1. surface reaction MoI4* + Si* → MoI3* + SiI* on the Si-terminated Mo3Si(110) surface: optB88-vdW//rev-vdW-DF2 (remark: this method puts whole depositions too far uphill) energy of reaction with all species adsorbed separately -0.47 eV
2. clean tungsten (110) surface, reaction Hf(OtBu)4 → C16H35HfO4* + H* (by C-H scission; Hf(OtBu)4 = tetrakis(tert-butoxo)hafnium), 1.48 nm² supercell: optB88-vdW//r²SCAN+rVV10 (remark: not checked against measurements) reaction energy from the separated reactants to the adsorbed products -3.38 eV
3. reaction HMe-amd* → Me-amd* + H* on Al/Rh-terminated RhAl(110), HMe-amd: N,N'-dimethylacetamidine, Me-amd: N,N'-dimethylacetamidinate: optB88-vdW//rev-vdW-DF2 (remark: not checked against measurements) energy of reaction with all species adsorbed separately -0.47 eV
4. β-Si3N4(0001) (clean surface), etch step COF2(g) → COF (on 1 N and 1 Si) + F (on 1 Si) (COF2 breaking its C-F bond), 1.50 nm² surface cell: r²SCAN+rVV10 (remark: not checked against measurements; the surface is metastable, as it has a lower form) reaction energy ΔE_r (product relative to isolated reactants) -6.26 eV